HSE06 ΔSCF predicts that a Ge atom (bonded to 1 H at 1.67 Å, 1 Si at 2.37 Å and 2 Ge at 2.41 Å; bonded to the added H; 0.9 Å into the Si0.5Ge0.5 from the interface) at interstitial H (charge +1; at the interface) in a stack of pseudomorphic Si0.5Ge0.5/Si(001) (remark: atoms' shifts narrowly missed their lab check; one small model of the interface) has a core-level Ge 2p binding-energy shift (relative to the same atom without the defect) of 0.99 eV.